{"formula": "Re(0001) (clean surface)", "case": "ordered monolayer of the phosphonic acid C8H19O3P (R-PO(OH)2 → RPO3H* + ½ H2, R = octyl), molecules packed at 3.81 per nm², 1 to a cell", "xc": "optB88-vdW on rev-vdW-DF2 geometries", "remark": "this kind of calculation missed its lab check; such changes were mostly too negative; noisy by about 0.05 eV", "work function shift relative to the uncoated surface [eV]": -2.39}
{"formula": "OH/NH-terminated β-Si3N4(0001) (6.0 and 6.0 nm⁻², respectively)", "case": "ordered monolayer of the aminosilane C15H35NOSi (O-H* + R-SiMe2(NMe2) → O-SiMe2R* + HNMe2, R = 11-hydroxyundecyl), molecules packed at 2 per nm², 1 to a cell", "xc": "r2SCAN+rVV10 on rev-vdW-DF2 geometries", "remark": "this kind of calculation missed its lab check; such changes were mostly too negative", "work function shift ΔΦ on coating (vacuum-level step, excluding band bending) [eV]": -1.58}
{"formula": "bare CoSi2(111), ending in a Si-Co-Si trilayer", "case": "ordered monolayer of the phosphonic acid C8H19O3P (R-PO(OH)2 → RPO3H* + ½ H2, R = octyl), molecules packed at 4.1 per nm², 2 to a cell", "xc": "r2SCAN+rVV10 on rev-vdW-DF2 geometries", "remark": "this kind of calculation missed its lab check; such changes were mostly too negative; a packing that reacted further is lower, so the layer may not last; a proton has passed between the heads, so the equation gives their average form; includes a rearrangement of the surface", "work function shift relative to the uncoated surface [eV]": -2.99}
{"formula": "Ir(111) (clean surface)", "case": "ordered monolayer of the phosphonic acid C11H25O4P (R-PO(OH)2 → RPO3H* + ½ H2, R = 11-hydroxyundecyl), molecules packed at 3.93 per nm², 1 to a cell", "xc": "BEEF-vdW on rev-vdW-DF2 geometries", "remark": "this kind of calculation missed its lab check; such changes were mostly too negative", "work function shift relative to the uncoated surface [eV]": -1.75}
{"formula": "bare GaN(10-10) surface", "case": "ordered monolayer of the carboxylic acid C7H6O2 (R-COOH → RCOO* + H*, R = phenyl, H* on a surface anion), molecules packed at 2.43 per nm², 2 to a cell", "xc": "BEEF-vdW on rev-vdW-DF2 geometries", "remark": "this kind of calculation missed its lab check; such changes were mostly too negative", "work function shift ΔΦ on coating (vacuum-level step, excluding band bending) [eV]": -1.25}
{"formula": "Rh(111) (clean surface)", "case": "ordered monolayer of the carboxylic acid C7H5F9O2 (R-COOH → RCOO* + ½ H2, R = 1H,1H,2H,2H-perfluorohexyl), molecules packed at 2.68 per nm², 1 to a cell", "xc": "BEEF-vdW on rev-vdW-DF2 geometries", "remark": "this kind of calculation missed its lab check; such changes were mostly too negative", "work function shift relative to the uncoated surface [eV]": -0.32}
{"formula": "bare RuAl(110) surface", "case": "ordered monolayer of the alcohol C8H18O (R-OH → RO* + ½ H2, R = octyl), molecules packed at 3.99 per nm², 1 to a cell", "xc": "optB88-vdW on rev-vdW-DF2 geometries", "remark": "this kind of calculation missed its lab check; r2SCAN+rVV10's magnetism here may be an artefact; such changes were mostly too negative; noisy by about 0.05 eV", "work function shift relative to the uncoated surface [eV]": -1.91}
{"formula": "bare Ta(110)", "case": "ordered monolayer of the thiol C18H38S (R-SH → RS* + ½ H2, R = octadecyl), 3.72 molecules per nm², 2 per cell", "xc": "rev-vdW-DF2", "remark": "this kind of calculation missed its lab check; such changes were mostly too negative", "work function shift relative to the uncoated surface [eV]": -2.14}
{"formula": "Al(111) (clean surface)", "case": "ordered monolayer of the phosphonic acid C11H26NO3P (R-PO(OH)2 → RPO3H* + ½ H2, R = 11-aminoundecyl), molecules packed at 4.84 per nm², 1 to a cell", "xc": "BEEF-vdW on rev-vdW-DF2 geometries", "remark": "this kind of calculation missed its lab check; such changes were mostly too negative; a thicker slab binds a little more weakly", "work function shift relative to the uncoated surface [eV]": -2.13}
{"formula": "bare anatase TiO2(101)", "case": "ordered monolayer of the carboxylic acid C12H22O2 (R-COOH → RCOO* + H*, R = undec-10-enyl, H* on a surface anion), 2.58 molecules per nm², 1 per cell", "xc": "optB88-vdW on rev-vdW-DF2 geometries", "remark": "this kind of calculation missed its lab check; such changes were mostly too negative", "work function shift ΔΦ on coating (vacuum-level step, excluding band bending) [eV]": -1.27}
{"formula": "clean β-Ga2O3(010) slab", "case": "ordered monolayer of the sulfonic acid C18H38O3S (R-SO3H → RSO3* + H*, R = octadecyl, H* on a surface anion), molecules packed at 2.91 per nm², 2 to a cell", "xc": "rev-vdW-DF2", "remark": "this kind of calculation missed its lab check; such changes were mostly too negative", "work function shift ΔΦ on coating (vacuum-level step, excluding band bending) [eV]": -0.46}
{"formula": "Ni(111) (clean surface)", "case": "ordered monolayer of the phosphonic acid C11H25O4P (R-PO(OH)2 → RPO3H* + ½ H2, R = 11-hydroxyundecyl), molecules packed at 3.85 per nm², 1 to a cell", "xc": "BEEF-vdW on rev-vdW-DF2 geometries", "remark": "this kind of calculation missed its lab check; such changes were mostly too negative", "work function shift relative to the uncoated surface [eV]": -1.50}